Computed values

Formula, Space group, System, Theory, Remark, Result
Mn2OsC6N6, P-31m, -, r²SCAN, -, "rms displacement at 298 K (N, c) 0.112 Å; rms displacement at 298 K (N, perpendicular to c) 0.121 Å"
ZnFeAlO4, Imma, at 600 K, r2SCAN+U, -, lattice thermal conductivity within one 100 nm grain (a) 6.2 W/(m K); lattice thermal conductivity within one 100 nm grain (b) 6.4 W/(m K); lattice thermal conductivity within one 100 nm grain (c) 5.7 W/(m K)
Li2PtF6, P42/mnm, holes, HSE06 + SOC, "The holes are so heavy that they may hop rather than move in bands, which the calculation assumes", Seebeck coefficient at 300 K (doping 1e+18 per cm³) 848 μV/K; Seebeck coefficient at 300 K (doping 1e+19 per cm³) 649 μV/K; Seebeck coefficient at 300 K (doping 1e+20 per cm³) 451 μV/K; Seebeck coefficient at 300 K (doping 1e+21 per cm³) 250 μV/K
delta′-SrSiO3, -, temperature: 600 K, r²SCAN, -, median free path (heat carriers) 11 nm; median speed (heat carriers) 3.0 km/s; median lifetime (heat carriers) 3.3 ps
Sb2Te5, C2/m, p-type carriers, r2SCAN + SOC, "The undoped crystal's own electrons and holes change the coefficient by 10 μV/K or more up to 10¹⁹ per cm³ at 600 K and up to 10¹⁹ at 900 K, and the second set's often at heavier doping and lower temperature too. Those values, of which some even have their sign reversed, hang on the gap, and on giving electrons and holes the same relaxation time. r2SCAN usually makes a gap too narrow. HSE06 gives these bands a gap of 0.49 eV", Seebeck coefficient at 600 K (doping 1e+18 per cm³) 13 μV/K; Seebeck coefficient at 600 K (doping 1e+19 per cm³) 297 μV/K; Seebeck coefficient at 600 K (doping 1e+20 per cm³) 155 μV/K; Seebeck coefficient at 600 K (doping 1e+21 per cm³) 43 μV/K
NiSO4, Cmcm, -, r2SCAN+U, -, rms displacement along one axis at 0 K (Ni) 0.040 Å; rms displacement along one axis at 0 K (S) 0.038 Å; rms displacement along one axis at 0 K (O) 0.055 Å
Ba3IrC3N3, P63/m, -, HSE06 + SOC, -, undoped Seebeck coefficient (600 K) -482 μV/K; undoped Seebeck coefficient (900 K) -348 μV/K
SnHgCuAgS4, I-4, -, r2SCAN + SOC, "The undoped crystal's own electrons and holes change the coefficient by 10 μV/K or more up to 10¹⁹ per cm³ at 300 K, up to 10²⁰ at 600 K and up to 10²⁰ at 900 K, and the second set's often at heavier doping and lower temperature too. Those values, of which some even have their sign reversed, hang on the gap, and on giving electrons and holes the same relaxation time. r2SCAN usually makes a gap too narrow. HSE06 gives these bands a gap of 0.72 eV", "undoped conductivity over relaxation time (a, 300 K) 0.47 ×10¹⁸ per Ω m s; undoped conductivity over relaxation time (a, 600 K) 1.5 ×10¹⁸ per Ω m s; undoped conductivity over relaxation time (a, 900 K) 3.1 ×10¹⁸ per Ω m s; undoped conductivity over relaxation time (c, 300 K) 0.45 ×10¹⁸ per Ω m s; undoped conductivity over relaxation time (c, 600 K) 1.6 ×10¹⁸ per Ω m s; undoped conductivity over relaxation time (c, 900 K) 3.2 ×10¹⁸ per Ω m s"
MnSiO3, Pbcn, -, r2SCAN+U and HSE06, -, highest polar longitudinal frequency 1110 cm-1
Cu2WSe4, P-42m, -, HSE06 + SOC, -, undoped carriers of each sign (900 K) 1.1e+16 per cm³
β-Ga2Se3, Cc, -, r²SCAN, -, static permittivity 10.5
AgP2, P21/c, n-type carriers, r2SCAN + SOC, "The undoped crystal's own electrons and holes change the coefficient by 10 μV/K or more up to 10¹⁸ per cm³ at 900 K, and the second set's often at heavier doping and lower temperature too. Those values hang on the gap, and on giving electrons and holes the same relaxation time. r2SCAN usually makes a gap too narrow. HSE06 gives these bands a gap of 1.23 eV", Seebeck coefficient at 300 K (doping 1e+18 per cm³) -454 μV/K; Seebeck coefficient at 300 K (doping 1e+19 per cm³) -263 μV/K; Seebeck coefficient at 300 K (doping 1e+20 per cm³) -116 μV/K; Seebeck coefficient at 300 K (doping 1e+21 per cm³) -61 μV/K
CuRbO2, Cmcm, -, r²SCAN, -, static permittivity 6.1
C4H6FKN2O6S, P-1, p-type carriers, r2SCAN + SOC, "The holes are so heavy that they may hop rather than move in bands, which the calculation assumes", Seebeck coefficient at 300 K (doping 1e+18 per cm³) 737 μV/K; Seebeck coefficient at 300 K (doping 1e+19 per cm³) 538 μV/K; Seebeck coefficient at 300 K (doping 1e+20 per cm³) 339 μV/K; Seebeck coefficient at 300 K (doping 1e+21 per cm³) 132 μV/K
LuV2O6, P-1, -, r2SCAN+U, -, rms displacement along one axis at 298 K (Lu) 0.071 Å; rms displacement along one axis at 298 K (V) 0.063 Å; rms displacement along one axis at 298 K (O) 0.084 Å
Ga4InAgTe8, C2, n-type carriers, r2SCAN + SOC, "The undoped crystal's own electrons and holes change the coefficient by 10 μV/K or more up to 10¹⁸ per cm³ at 600 K and up to 10¹⁹ at 900 K, and the second set's often at heavier doping and lower temperature too. Those values hang on the gap, and on giving electrons and holes the same relaxation time. r2SCAN usually makes a gap too narrow. HSE06 gives these bands a gap of 0.75 eV", Seebeck coefficient at 900 K (doping 1e+18 per cm³) -223 μV/K; Seebeck coefficient at 900 K (doping 1e+19 per cm³) -278 μV/K; Seebeck coefficient at 900 K (doping 1e+20 per cm³) -139 μV/K